DFT results

Within LAK on r²SCAN geometries, a Ga atom (bonded to 5 O; 3.55 Å from the defect) at interstitial H (charge -1; as H on metal; nearest metals In at 1.8 Å, Zn at 1.9 Å, Zn at 2.1 Å, Zn at 2.3 Å and In at 3.2 Å) in InGaZnO4 (amorphous, quench rate = 3 K/ps) (remark: such values missed their lab check; a learned potential made the glass; usually not the lowest form at this charge; includes a lasting rearrangement of the glass) is found to have a ⁷¹Ga quadrupolar coupling constant C_Q of 12.7 MHz.